Calculated properties

compound, symmetry, functional, remark, polycrystalline transverse sound velocity [km s⁻¹], Debye characteristic temperature from elastic data [K]
NaGaSeTe, No. 24, GGA-PBEsol, -, 1.216, 132.8
Ag₄PbSiS₆, No. 8, MACE-MPA-0 (machine-learned potential), -, 1.421, 165.8
titanium orthosilicate, No. 26, GGA-PBEsol, -, 3.786, 510.5
Ag2SiO3, P21/c, r²SCAN, -, 1.582, 220.1
Au₂Ag₂In₃Sn₅, No. 42, PET-MAD-S 1.6 (machine-learned potential), -, 1.015, 117.6
ZnGa₂Te₂Se₂, No. 5, GGA-PBEsol, -, 2.040, 225.7
SrCaSnO₄, No. 26, GGA-PBEsol, -, 3.331, 461.3
ordered Si₀.₅Ge₀.₅Se₂O₆, No. 2, GGA-PBEsol, -, 2.675, 370.1
Ag₂CdSiS₂Se₂, No. 42, GGA-PBEsol, -, 1.800, 212.1
MgGaAlSe2STe, P1, GGA-PBEsol, -, 2.133, 239.6
Fe₃GaPb₂, No. 191, GGA-PBEsol, -, 2.134, 273.7
Ti₂Sn₂O₇, No. 12, GGA-PBEsol, -, 2.941, 402.8
ordered TaSi₀.₅Ge₀.₅, No. 10, HSE, -, 2.811, 369.1
Nb₄CoIr₃, No. 139, MACE-MPA-0 (machine-learned potential), -, 2.502, 333.7
ordered Cr₄Al₀.₅In₀.₅, No. 2, MACE-MPA-0 (machine-learned potential), not the ground state, 3.510, 495.3
yttrium(III) selenide, No. 12, GGA-PBEsol, -, 2.409, 262.5
Cu₂CdGeSe₃S, No. 1, GGA-PBEsol, -, 2.136, 255.3
ordered AlP₀.₇₅As₀.₂₅, No. 115, GGA-PBEsol, -, 4.037, 484.8
ordered Ba₀.₂₅Sr₀.₇₅Cl₂, No. 221, PET-MAD-S 1.6 (machine-learned potential), -, 2.095, 226.3
Pd₅PtSn₂, No. 139, SevenNet-0 (machine-learned potential), -, 1.730, 228.3
Ba₄HfSnO₈, No. 65, PET-MAD-S 1.6 (machine-learned potential), -, 2.983, 387.7
SnPbTi₂O₆, No. 107, MACE-MPA-0+D3(BJ) (machine-learned potential), -, 2.305, 316.0
AlNbO4, P2/c, r²SCAN, -, 4.355, 672.5
BaBiAsB₂O₇, No. 146, GGA-PBEsol, -, 2.102, 296.5